Computed values

Crystal  Case  Functional  Remark  Transition level above valence band of ZnO (+2/+1) [eV]  Transition level above valence band of ZnO (+1/0) [eV]
O vacancy near the a-Al₂O₃/ZnO(112̄0) interface  2.3 Å inside the ZnO layer from interface no. 1, 4-fold Zn coordination  TASK  one site in one model; a metastable level in HSE06; the same calculation in HSE06 missed its lab check  1.51  0.86